First-principles data

Compound & Space group & System & Method & Remark & Result \\
\hline
clean Co(0001) surface & - & surface Co atom (bonded to 9 Co, and to Cl of the adsorbate; 0.1 Å above the adsorbate-free surface's top heavy atom; one of 8 alike) beside the adsorbed product of the step TaCl5 → TaCl4* + Cl*, coverage 1.19 per nm² & r2SCAN ΔSCF on r2SCAN+rVV10 geometries & its lab check passed, but had no case like this; its calibration, in a metal, may not carry over; the product may have lower forms; about the mean of a spin-split line & Co 2p3/2 core-level binding energy relative to E_F (calibrated against one experimental peak) 778.25 eV \\
m-hafnium oxide & - & complex formed by a lanthanum atom occupying a hafnium lattice site and a lanthanum atom occupying a hafnium lattice site (La(Hf)–La(Hf)), charge -1, spin 1/2, about C1 symmetry, nucleus: O with 3 Hf at 2.06 to 2.13 Å, 2.51 Å from the atom with the most spin & DD-PBE0 on HSE06 geometries & this charge is never the stable one; the sign means little, as η is near 1 & eQV_zz/h at the ¹⁷O nucleus -1.24 MHz \\
ZnEt2 adsorbed on amorphous Si3N4 with 4.3 F and 4.3 NH per nm² & - & coverage 0.86 per nm², intact & r2SCAN+rVV10 & one small patch, and a learned potential made the glass; the surface is metastable, as it has a lower form & closest-contact distance between adsorbate Zn and surface F atoms not bonded to each other 2.79 Å; largest-magnitude change in Zn-C bond length on adsorption (signed) 0.015 Å \\
interstitial H atom near the interface of an Al2O3 layer on Si(001) & - & 3.7 Å into the Si from interface 1, the upper (001) face of Si against Al2O3, bonded to 2 Si at charge +1, bonded to 1 Si at charge -1 & DFT (r2SCAN) & one site in one model; its depth differs with its charge; the same calculation in HSE06 missed its lab check & effective electron correlation energy, U_eff, of the defect in charge state 0 0.22 eV \\
an N vacancy near the interface of pseudomorphic Al0.5Ga0.5N on GaN(0001) & - & 4.2 Å into the GaN from interface 1, the Ga face, (0001), of GaN against Al0.5Ga0.5N, at a site bonded to 4 Ga & DFT (r2SCAN) & one site in one model; one charge is only metastable; the same calculation in HSE06 missed its lab check & thermodynamic charge transition level ε(+3/+2) referenced to the GaN valence band maximum -0.07 eV; thermodynamic charge transition level ε(+3/+1) referenced to the GaN valence band maximum -0.09 eV; thermodynamic charge transition level ε(+2/+1) referenced to the GaN valence band maximum -0.11 eV; thermodynamic charge transition level ε(+1/0) referenced to the GaN valence band maximum 2.44 eV; thermodynamic charge transition level ε(0/-1) referenced to the GaN valence band maximum 2.58 eV \\
wurtzite ZnO & P63mc & Te on O's site, in its lowest form at each charge & DFT (r2SCAN) & not checked against measurements & lowest eigenvalue of the elastic dipole tensor in charge state 0 (positive for lattice expansion) 19.7 eV; median of the three elastic dipole tensor eigenvalues for the defect with charge 0 (positive when the crystal tends to expand) 19.7 eV; P_1 in the 0 charge state (elastic dipole principal values ordered P_1 ≥ P_2 ≥ P_3, positive for dilatation of the crystal) 19.8 eV \\
product complex for the gas-phase ligand-exchange reaction Mo(CH3)3F3 + Al(CH3)3 → Mo(CH3)4F2 + Al(CH3)2F & - & singlet & PBE0-D3(BJ)//ωB97X-D3(BJ) & not checked against measurements & ΔH_298 with respect to the isolated reactants -174.3 kJ mol⁻¹ \\
gas-phase dissociative ionization e⁻ + MgCp(NHtBu) → Mg(NHtBu)⁺ (rearranged) + Cp + 2 e⁻ & - & - & B2GP-PLYP-D3(BJ)//ωB97X-D3(BJ) & not checked against measurements & thermodynamic threshold (T = 0 K) 10.24 eV \\